Simulation summary

## tetragonal MoRhPt (space group I4mm, No. 107), neutral rhodium-on-platinum antisite, relative to the pure elements, supercell of 27 atoms
HSE06 results
remark: doubtful: it includes the strain energy of another functional's geometry
defect formation energy: 0.20 eV

## cubic Ba2SrCa (space group F-43m, No. 216)
OFR2 results
DOS within ~0.2 eV of E_F: 1.485 states/eV per atom

## CsO3Br (space group R3m), (11-20) surface, 9.7 Å film
HSE06 results
surface energy σ: 0.14 J m⁻²

## rhombohedral IrF3 (space group R-3c, No. 167), (11-20) surface plane, 7.4 Å slab
PBEsol results
surface energy σ: 1.25 J m⁻²

## monoclinic SrCu3 (space group C2/m, No. 12), neutral nitrogen interstitial, periodic cell with 36 atoms
HSE06 results
DOS within ~0.4 eV of E_F: 0.337 states/eV per atom

## CrB-type YSi (space group Cmcm), (001) surface, 17.1 Å film
HSE06 results
remark: doubtful: it includes the strain energy of another functional's geometry
surface energy σ: 1.25 J m⁻²

## BiGaO3 (space group Pnma)
N12-SX results
calculated smallest valence-to-conduction band gap at the same k-point: 4.559 eV
reciprocal of the direction-averaged inverse hole effective mass: 1.236 m₀

## FeNb2S6, phosphorus substitutional on sulfur (site 1 of 3) in a sheet, site fraction 1/18
HSE06 results
remark: doubtful: the cell's symmetry or starting geometry may have kept it from a lower structure
net spin magnetisation per cell: 7.996 μ_B
largest atomic spin magnetic moment: 2.960 μ_B